Simulation summary

formula & space group & method & result \\
\hline
hexagonal Rh1 Sb1 & P6$_{3}$/mmc & r2SCAN meta-GGA & electric field gradient V$_{zz}$ at Rh -3.64 ×10²¹ V/m²; (V$_{xx}$ − V$_{yy}$)/V$_{zz}$ at the Rh site 0.00; electric field gradient V$_{zz}$ at Sb 9.68 ×10²¹ V/m²; (V$_{xx}$ − V$_{yy}$)/V$_{zz}$ at the Sb site 0.00; magnitude of C$_{Q}$(Sb) 127 MHz; highest Sb NQR frequency 38.1 MHz \\
LaMg3Pd2 & C2/m & r2SCAN meta-GGA & electric field gradient V$_{zz}$ at La 5.39 ×10²¹ V/m²; (V$_{xx}$ − V$_{yy}$)/V$_{zz}$ at the La site 0.60; magnitude of C$_{Q}$(La) 26.9 MHz; highest La NQR frequency 5.54 MHz \\
tetragonal Ga1 Rh6 Ru1 & P4/mmm & r2SCAN meta-GGA & electric field gradient V$_{zz}$ at Ru -0.49 ×10²¹ V/m²; (V$_{xx}$ − V$_{yy}$)/V$_{zz}$ at the Ru site 0.00; magnitude of C$_{Q}$(Ru) 5.47 MHz; highest Ru NQR frequency 1.64 MHz; electric field gradient V$_{zz}$ at Ga 0.15 ×10²¹ V/m²; (V$_{xx}$ − V$_{yy}$)/V$_{zz}$ at the Ga site 0.00 \\
rhombohedral Al2 Mo3 Nb3 & R32 & r2SCAN meta-GGA & electric field gradient V$_{zz}$ at Nb 9.88 ×10²¹ V/m²; (V$_{xx}$ − V$_{yy}$)/V$_{zz}$ at the Nb site 0.03; magnitude of C$_{Q}$(Nb) 76.4 MHz; highest Nb NQR frequency 12.7 MHz; electric field gradient V$_{zz}$ at Mo 14.7 ×10²¹ V/m²; (V$_{xx}$ − V$_{yy}$)/V$_{zz}$ at the Mo site 0.04 \\
monoclinic Br4 Sr1 Tl2 & C2/m & r2SCAN+rVV10 & electric field gradient V$_{zz}$ at Tl 4.35 ×10²¹ V/m²; (V$_{xx}$ − V$_{yy}$)/V$_{zz}$ at the Tl site 0.06; electric field gradient V$_{zz}$ at Sr 3.56 ×10²¹ V/m²; (V$_{xx}$ − V$_{yy}$)/V$_{zz}$ at the Sr site 0.05; magnitude of C$_{Q}$(Sr) 26.2 MHz; highest Sr NQR frequency 4.37 MHz \\
TaVRu2 & P4/mmm & r2SCAN meta-GGA & electric field gradient V$_{zz}$ at Ta 0.24 ×10²¹ V/m²; (V$_{xx}$ − V$_{yy}$)/V$_{zz}$ at the Ta site 0.00; magnitude of C$_{Q}$(Ta) 18.7 MHz; highest Ta NQR frequency 4.01 MHz; electric field gradient V$_{zz}$ at V 1.07 ×10²¹ V/m²; (V$_{xx}$ − V$_{yy}$)/V$_{zz}$ at the V site 0.00 \\
monoclinic Br1 F3 Hg2 & C2/m & r2SCAN+rVV10 & electric field gradient V$_{zz}$ at Br 32.2 ×10²¹ V/m²; (V$_{xx}$ − V$_{yy}$)/V$_{zz}$ at the Br site 0.93; magnitude of C$_{Q}$(Br) 240 MHz; highest Br NQR frequency 136 MHz \\
Ca2Ru5B4 & Fmmm & r2SCAN meta-GGA & electric field gradient V$_{zz}$ at Ca -2.83 ×10²¹ V/m²; (V$_{xx}$ − V$_{yy}$)/V$_{zz}$ at the Ca site 0.70; magnitude of C$_{Q}$(Ca) 2.79 MHz; highest Ca NQR frequency 0.567 MHz; electric field gradient V$_{zz}$ at B 0.95 ×10²¹ V/m²; (V$_{xx}$ − V$_{yy}$)/V$_{zz}$ at the B site 0.48 \\
triclinic Br2 N3 S2 V1 & P$\bar{1}$ & r2SCAN+rVV10 & electric field gradient V$_{zz}$ at V -5.59 ×10²¹ V/m²; (V$_{xx}$ − V$_{yy}$)/V$_{zz}$ at the V site 0.52; magnitude of C$_{Q}$(V) 7.03 MHz; highest V NQR frequency 1.46 MHz \\
tetragonal Cu1 La1 P2 & P4/nmm & r2SCAN meta-GGA & electric field gradient V$_{zz}$ at La -2.23 ×10²¹ V/m²; (V$_{xx}$ − V$_{yy}$)/V$_{zz}$ at the La site 0.00; magnitude of C$_{Q}$(La) 11.1 MHz; highest La NQR frequency 2.38 MHz; electric field gradient V$_{zz}$ at Cu 0.87 ×10²¹ V/m²; (V$_{xx}$ − V$_{yy}$)/V$_{zz}$ at the Cu site 0.00 \\
orthorhombic Cu3 Ni1 & Imm2 & r2SCAN meta-GGA & electric field gradient V$_{zz}$ at Ni -0.45 ×10²¹ V/m²; (V$_{xx}$ − V$_{yy}$)/V$_{zz}$ at the Ni site 0.31; magnitude of C$_{Q}$(Ni) 1.75 MHz; highest Ni NQR frequency 0.889 MHz \\
tetragonal Rh2 Sb1 Sn1 Sr1 & P4/nmm & r2SCAN meta-GGA & electric field gradient V$_{zz}$ at Sr 1.71 ×10²¹ V/m²; (V$_{xx}$ − V$_{yy}$)/V$_{zz}$ at the Sr site 0.00; magnitude of C$_{Q}$(Sr) 12.6 MHz; highest Sr NQR frequency 2.10 MHz; electric field gradient V$_{zz}$ at Sn -11.0 ×10²¹ V/m²; (V$_{xx}$ − V$_{yy}$)/V$_{zz}$ at the Sn site 0.00 \\
monoclinic C$_{8}$H$_{5}$ClO$_{3}$ & P2$_{1}$/c & r2SCAN+rVV10 & electric field gradient V$_{zz}$ at Cl 36.5 ×10²¹ V/m²; (V$_{xx}$ − V$_{yy}$)/V$_{zz}$ at the Cl site 0.11; magnitude of C$_{Q}$(Cl) 72.0 MHz; highest Cl NQR frequency 36.1 MHz \\
Ba3AlO & Pm-3m & r2SCAN+rVV10 & electric field gradient V$_{zz}$ at Ba -14.8 ×10²¹ V/m²; (V$_{xx}$ − V$_{yy}$)/V$_{zz}$ at the Ba site 0.00; magnitude of C$_{Q}$(Ba) 84.3 MHz; highest Ba NQR frequency 42.1 MHz; electric field gradient V$_{zz}$ at Al 0.00 ×10²¹ V/m²; electric field gradient V$_{zz}$ at O 0.00 ×10²¹ V/m² \\
Au2ZrGa & I4/mmm & r2SCAN meta-GGA & electric field gradient V$_{zz}$ at Zr 3.05 ×10²¹ V/m²; (V$_{xx}$ − V$_{yy}$)/V$_{zz}$ at the Zr site 0.00; magnitude of C$_{Q}$(Zr) 13.0 MHz; highest Zr NQR frequency 3.89 MHz; electric field gradient V$_{zz}$ at Ga 9.14 ×10²¹ V/m²; (V$_{xx}$ − V$_{yy}$)/V$_{zz}$ at the Ga site 0.00 \\
triclinic Ag2 S1 Se3 Sn1 Sr1 & P1 & r2SCAN+rVV10 & electric field gradient V$_{zz}$ at Sr -1.96 ×10²¹ V/m²; (V$_{xx}$ − V$_{yy}$)/V$_{zz}$ at the Sr site 0.35; magnitude of C$_{Q}$(Sr) 14.5 MHz; highest Sr NQR frequency 2.39 MHz; electric field gradient V$_{zz}$ at Sn -1.45 ×10²¹ V/m²; (V$_{xx}$ − V$_{yy}$)/V$_{zz}$ at the Sn site 0.85 \\
triclinic Ce1 I8 Rb1 Tl2 & P$\bar{1}$ & r2SCAN+rVV10 & electric field gradient V$_{zz}$ at Rb 1.90 ×10²¹ V/m²; (V$_{xx}$ − V$_{yy}$)/V$_{zz}$ at the Rb site 0.56; magnitude of C$_{Q}$(Rb) 6.13 MHz; highest Rb NQR frequency 3.22 MHz; electric field gradient V$_{zz}$ at Tl -5.57 ×10²¹ V/m²; (V$_{xx}$ − V$_{yy}$)/V$_{zz}$ at the Tl site 0.70 \\
triclinic C$_{29}$H$_{29}$NO$_{8}$S$_{2}$ & P1 & r2SCAN+rVV10 & electric field gradient V$_{zz}$ at N -11.6 ×10²¹ V/m²; (V$_{xx}$ − V$_{yy}$)/V$_{zz}$ at the N site 0.07; magnitude of C$_{Q}$(N) 5.72 MHz; highest N NQR frequency 4.39 MHz \\
orthorhombic Ag1 Cu1 Se4 Sn1 & Imma & r2SCAN meta-GGA & electric field gradient V$_{zz}$ at Ag -4.05 ×10²¹ V/m²; (V$_{xx}$ − V$_{yy}$)/V$_{zz}$ at the Ag site 0.67; electric field gradient V$_{zz}$ at Cu 2.79 ×10²¹ V/m²; (V$_{xx}$ − V$_{yy}$)/V$_{zz}$ at the Cu site 0.10; magnitude of C$_{Q}$(Cu) 14.8 MHz; highest Cu NQR frequency 7.43 MHz \\
hexagonal Al1 La3 Ni1 S7 & P6$_{3}$ & r2SCAN meta-GGA & electric field gradient V$_{zz}$ at La -10.6 ×10²¹ V/m²; (V$_{xx}$ − V$_{yy}$)/V$_{zz}$ at the La site 0.99; magnitude of C$_{Q}$(La) 52.6 MHz; highest La NQR frequency 10.1 MHz; electric field gradient V$_{zz}$ at Ni 1.20 ×10²¹ V/m²; (V$_{xx}$ − V$_{yy}$)/V$_{zz}$ at the Ni site 0.00 \\
tetragonal Au3 Ba2 In1 Sb4 & P$\bar{4}$m2 & r2SCAN+rVV10 & electric field gradient V$_{zz}$ at Ba -1.26 ×10²¹ V/m²; (V$_{xx}$ − V$_{yy}$)/V$_{zz}$ at the Ba site 0.04; magnitude of C$_{Q}$(Ba) 7.18 MHz; highest Ba NQR frequency 3.59 MHz; electric field gradient V$_{zz}$ at In -9.27 ×10²¹ V/m²; (V$_{xx}$ − V$_{yy}$)/V$_{zz}$ at the In site 0.00 \\
monoclinic Cu2 Pd2 Sc1 & C2/m & r2SCAN meta-GGA & electric field gradient V$_{zz}$ at Sc 1.79 ×10²¹ V/m²; (V$_{xx}$ − V$_{yy}$)/V$_{zz}$ at the Sc site 0.21; magnitude of C$_{Q}$(Sc) 9.55 MHz; highest Sc NQR frequency 2.04 MHz; electric field gradient V$_{zz}$ at Pd -5.82 ×10²¹ V/m²; (V$_{xx}$ − V$_{yy}$)/V$_{zz}$ at the Pd site 0.49 \\
trigonal Bi1 O6 Pt1 Te1 & P$\bar{3}$1c & r2SCAN meta-GGA & electric field gradient V$_{zz}$ at Bi 13.1 ×10²¹ V/m²; (V$_{xx}$ − V$_{yy}$)/V$_{zz}$ at the Bi site 0.00; magnitude of C$_{Q}$(Bi) 134 MHz; highest Bi NQR frequency 22.4 MHz; electric field gradient V$_{zz}$ at Te 5.71 ×10²¹ V/m²; (V$_{xx}$ − V$_{yy}$)/V$_{zz}$ at the Te site 0.00 \\
tetragonal Cu1 Np1 O1 P1 & P4/nmm & r2SCAN meta-GGA & electric field gradient V$_{zz}$ at Cu 1.16 ×10²¹ V/m²; (V$_{xx}$ − V$_{yy}$)/V$_{zz}$ at the Cu site 0.16; magnitude of C$_{Q}$(Cu) 6.17 MHz; highest Cu NQR frequency 3.10 MHz; electric field gradient V$_{zz}$ at P -1.05 ×10²¹ V/m²; (V$_{xx}$ − V$_{yy}$)/V$_{zz}$ at the P site 0.23 \\
orthorhombic La1 Ni2 Zn5 & Immm & r2SCAN meta-GGA & electric field gradient V$_{zz}$ at La 9.99 ×10²¹ V/m²; (V$_{xx}$ − V$_{yy}$)/V$_{zz}$ at the La site 0.35; magnitude of C$_{Q}$(La) 49.8 MHz; highest La NQR frequency 10.5 MHz; electric field gradient V$_{zz}$ at Ni 0.83 ×10²¹ V/m²; (V$_{xx}$ − V$_{yy}$)/V$_{zz}$ at the Ni site 0.54 \\
trigonal Bi1 C1 N1 Y3 & P$\bar{3}$m1 & r2SCAN meta-GGA & electric field gradient V$_{zz}$ at N 0.04 ×10²¹ V/m² \\
Sc2AuAl & Amm2 & r2SCAN meta-GGA & electric field gradient V$_{zz}$ at Al 2.68 ×10²¹ V/m²; (V$_{xx}$ − V$_{yy}$)/V$_{zz}$ at the Al site 0.00; magnitude of C$_{Q}$(Al) 9.50 MHz; highest Al NQR frequency 2.85 MHz \\
orthorhombic Ag1 Na2 Sb1 & Cmcm & r2SCAN+rVV10 & electric field gradient V$_{zz}$ at Na -0.51 ×10²¹ V/m²; (V$_{xx}$ − V$_{yy}$)/V$_{zz}$ at the Na site 0.81; magnitude of C$_{Q}$(Na) 1.29 MHz; highest Na NQR frequency 0.711 MHz; electric field gradient V$_{zz}$ at Ag -17.4 ×10²¹ V/m²; (V$_{xx}$ − V$_{yy}$)/V$_{zz}$ at the Ag site 0.39 \\
orthorhombic Bi2 K8 Te1 & Immm & r2SCAN+rVV10 & electric field gradient V$_{zz}$ at Bi -12.9 ×10²¹ V/m²; (V$_{xx}$ − V$_{yy}$)/V$_{zz}$ at the Bi site 0.11; magnitude of C$_{Q}$(Bi) 132 MHz; highest Bi NQR frequency 22.0 MHz; electric field gradient V$_{zz}$ at Te 9.48 ×10²¹ V/m²; (V$_{xx}$ − V$_{yy}$)/V$_{zz}$ at the Te site 0.32 \\
tetragonal Rh9 Ta2 Zn1 & P4/mmm & r2SCAN meta-GGA & electric field gradient V$_{zz}$ at Ta -1.41 ×10²¹ V/m²; (V$_{xx}$ − V$_{yy}$)/V$_{zz}$ at the Ta site 0.00; magnitude of C$_{Q}$(Ta) 108 MHz; highest Ta NQR frequency 23.1 MHz; electric field gradient V$_{zz}$ at Zn 1.24 ×10²¹ V/m²; (V$_{xx}$ − V$_{yy}$)/V$_{zz}$ at the Zn site 0.00 \\
tetragonal actinium oxychloride (AcOCl) & P4/nmm & r2SCAN meta-GGA & electric field gradient V$_{zz}$ at Ac 12.4 ×10²¹ V/m²; (V$_{xx}$ − V$_{yy}$)/V$_{zz}$ at the Ac site 0.00; electric field gradient V$_{zz}$ at O 0.31 ×10²¹ V/m²; (V$_{xx}$ − V$_{yy}$)/V$_{zz}$ at the O site 0.00; magnitude of C$_{Q}$(O) 0.192 MHz; highest O NQR frequency 0.058 MHz \\
cubic Ag1 Mn4 Se8 Zn1 & F$\bar{4}$3m & r2SCAN meta-GGA & electric field gradient V$_{zz}$ at Ag 0.00 ×10²¹ V/m²; electric field gradient V$_{zz}$ at Zn 0.00 ×10²¹ V/m²; electric field gradient V$_{zz}$ at Mn -0.40 ×10²¹ V/m²; (V$_{xx}$ − V$_{yy}$)/V$_{zz}$ at the Mn site 0.00; magnitude of C$_{Q}$(Mn) 3.22 MHz; highest Mn NQR frequency 0.967 MHz \\